First-principles data

According to DFT-r2SCAN, monoclinic Ba3Zn4Si2 (barium zinc silicide) in No. 12 has an elastic shear modulus of 24.6 GPa, a Young's modulus (Y) of 61.6 GPa, a Poisson ratio (ν) of 0.25, a calculated density of 4.91 g/cm3, a bulk modulus B of 41.2 GPa and a Ranganathan–Ostoja-Starzewski anisotropy index of 0.21.

According to DFT-r2SCAN, tetragonal Ba3Ta2N5F2 in No. 139 has a shortest Ta–N bond length of 1.95 Å, a shortest Ba–F bond length of 2.73 Å and a shortest Ba–N bond length of 2.78 Å.

At the DFT-HSE06 level, K3Ce2YS6 in C2/m shows a calculated bandgap of 2.94 eV.

According to DFT-r2SCAN, monoclinic Ti-Ru-Al compound Ti6RuAl in No. 12 has a real part ε1 of the complex permittivity for 633 nm light of 2.7 and an imaginary relative permittivity (2nk) at 633 nm of 27.

At the DFT-r2SCAN level, TiP4O12 in C2/c shows an average Bader volume per Ti atom of 6.8 Å^3, an average Bader volume per P atom of 2.9 Å^3 and an average Bader volume per O atom of 16.0 Å^3.

According to DFT-r2SCAN, rhombohedral Cs-Ga compound CsGa7 in No. 166 has a density of states at the Fermi energy of 0.20 per eV per atom.

According to r2SCAN shifted to the HSE06 gap, RbLa(CO3)2 in C2/c has a n at 589 nm along the indicatrix axis 23° from the crystallographic c axis of 1.58, an index of refraction along b at a wavelength of 589 nm of 1.69 and a principal refractive index at 589 nm (45° from a) of 1.70.

At the DFT-r2SCAN level, tetragonal Ti-W-Pd compound Ti2WPd in No. 123 shows an average Bader volume per Ti atom of 10.0 Å^3, an average Bader volume per W atom of 21.8 Å^3 and an average Bader volume per Pd atom of 20.4 Å^3.

According to DFT-r2SCAN, La2Ni2AsP in P-6m2 has a Drude plasma energy ħΩ_p of 2.65 eV, a √⟨v_F²⟩ of 3.96 ×10⁵ m/s, an interconnect figure of merit ρλ of 28.5 ×10⁻¹⁶ Ω m², a lowest plasma frequency ωp of 1.73 eV, a ħω_p (max) of 3.01 eV and a ρ0λ along the best axis of 22.8 ×10⁻¹⁶ Ω m².

According to DFT-r2SCAN, monoclinic Na3Pu2TaN6 (sodium plutonium tantalum nitride) in No. 12 has a Pu spin moment magnitude (with SOC) of 2.80 μ_B, a N spin moment magnitude (with SOC) of 0.15 μ_B and a total spin moment M_spin with spin–orbit coupling (SOC) of 5.75 μB per formula unit.

At the DFT-r2SCAN level, NbIr in Pmma shows a resistivity × MFP, worst axis of 11.4 ×10⁻¹⁶ Ω m².

At the DFT-r2SCAN level, tetragonal Ba-Pt-Ag-Zn compound Ba2Pt3AgZn4 in No. 115 shows a Vzz(Ba) of 2.63 ×10²¹ V/m², a ηQ(Ba) of 0.62, a size of the Ba NMR quadrupolar coupling CQ of 15.0 MHz, a highest pure quadrupole resonance frequency of barium of 7.97 MHz, a Vzz(Ag) of 12.7 ×10²¹ V/m² and a ηQ(Ag) of 0.00.

At the r2SCAN+rVV10 level, tetragonal Ba2RuAuN (barium ruthenium gold nitride) in No. 123 shows a L* value of 74, a CIELAB red-green coordinate a* of 0.00, a colour coordinate b* of 12 and a C* (CIELAB color) of 12.

According to r2SCAN+rVV10, inverse perovskite La3SnN has a σ_abs/V for a small spherical nanoparticle in water at λ = 400–700 nm of 17 μm²/μm³ and a σ_abs/V for a small spherical nanoparticle in water at λ = 700–1350 nm of 9.3 μm²/μm³.

At the DFT-r2SCAN level, monoclinic Rh-Ir-Al compound Rh2IrAl8 in No. 8 shows a bare conduction-electron plasma energy Ep of 4.34 eV, a lowest principal unscreened plasma frequency of 3.09 eV, a lowest bulk plasmon energy of 18.45 eV, an absorptance averaged over the solar spectrum in the opaque limit of 44 %, a luminous transmittance T_lum for a 10 nm thin film of 28 % and a hyperbolic window width of 0.00 eV.

According to r2SCAN+rVV10, tetragonal Rb5Se3 (rubidium selenide) in No. 87 has an electron effective mass along the c axis of 0.19 mₑ.

At the r2SCAN with spin–orbit coupling level, cubic Nb-Co-Ru-Al compound NbCoRuAl in No. 216 shows a magnetocrystalline anisotropy coefficient of -0.36 MJ/m³ and a magnetocrystalline anisotropy (MCA) of -0.12 meV per magnetic atom.

According to r2SCAN+rVV10, orthorhombic C6H4F2O in No. 19 has a mh* along a of 7.6 mₑ, a hole effective mass along the b axis of 7.8 mₑ and a hole effective mass along [001] of 24 mₑ.

According to r2SCAN+U, cubic Ba2ZnFeO6 (barium zinc iron oxide) in No. 225 has a magnetic moment of 0.40 μB per atom.

At the DFT-r2SCAN level, tetragonal Co2NiCuN (cobalt nickel copper nitride) in No. 123 shows an average Bader volume per Co atom of 10.3 Å^3, an average Bader volume per Ni atom of 10.5 Å^3, an average Bader volume per Cu atom of 12.5 Å^3 and an average Bader volume per N atom of 7.8 Å^3.

According to DFT-r2SCAN, tetragonal Sr-Rh-Ga compound SrRhGa6 in No. 123 has an average Bader volume per Sr atom of 18.9 Å^3, an average Bader volume per Rh atom of 20.5 Å^3 and an average Bader volume per Ga atom of 18.9 Å^3.

According to DFT-r2SCAN, Ni6Pt2Ge in C2/m has an average Bader volume per Ni atom of 10.6 Å^3, an average Bader volume per Pt atom of 16.1 Å^3 and an average Bader volume per Ge atom of 12.5 Å^3.

According to r2SCAN+U, TiNb3(PO4)6 in P1 has a bulk modulus B of 68.3 GPa.

At the DFT-r2SCAN level, orthorhombic HoSeF in No. 62 (remark: 4f levels left out) shows a calculated smallest direct band-gap energy Eg,dir of 2.43 eV.

According to DFT-r2SCAN, hexagonal RbAmO2 (rubidium americium oxide) in No. 194 has a density of states at the Fermi energy of 0.14 per eV per atom.

At the r2SCAN+rVV10 level, triclinic C9H8CuN4O3 in No. 2 shows a calculated smallest direct band-gap energy Eg,dir of 1.34 eV.

At the DFT-r2SCAN level, HfNi6Al in P4/mmm shows a compression modulus of 201 GPa.

According to r2SCAN+rVV10, triclinic Li2HgGa2I6 (lithium mercury gallium iodide) in No. 2 has a VBM-referenced center of mass of the occupied I 5p partial DOS of -1.81 eV.

At the DFT-r2SCAN level, monoclinic Ra4LaIr3O12 (radium lanthanum iridium oxide) in No. 12 shows an electron effective mass m* of 2.60 mₑ.

According to r2SCAN+U, monoclinic SnWF6 (tin tungsten fluoride) in No. 15 has a mean Bader charge on tin atoms of 1.69 e, a mean Bader charge on tungsten atoms of 2.75 e and a mean Bader charge on fluorine atoms of -0.74 e.

According to DFT-r2SCAN, orthorhombic Ni3Al2B2 (nickel aluminum boride) in No. 65 has a size of the B NMR quadrupolar coupling CQ of 0.902 MHz and a highest pure quadrupole resonance frequency of boron of 0.469 MHz.

According to DFT-r2SCAN, orthorhombic Sc3TiN4 (scandium titanium nitride) in No. 65 has a R(450 nm) of 27 %, a R(550 nm) of 23 %, a R(633 nm) of 12 % and a R(650 nm) of 10 %.